r2SCAN run on Gd₂HfO₅ (space group #63) finished: phonon cutoff frequency = 744 1/cm, maximum ωLO(Γ) = 744 1/cm, arithmetic mean of the phonon frequencies = 313 1/cm, Debye temperature from the mean lattice vibrational frequency = 600 K, widest gap in the phonon density of states = 18 1/cm, phonon zero-point energy EZP = 58.1 meV/atom
r2SCAN+U run on MnSnSb2O8 (space group Cmmm) (remark: may be too low, without LO-TO splitting) finished: phonon cutoff frequency = 777 1/cm